crystal & system & method & remark & mean S-Ga ICOHP (added S bonded to 2 Ga) [eV] & mean S-Ga bond order ICOBI (added S bonded to 2 Ga) \\
\hline
a rearranged form of bare β-Ga2O3(010), after replacing 5.1 O per nm² by S & 1.37 nm² cell & r²SCAN+rVV10 & from a provisional projection & -6.42 & 0.95 \\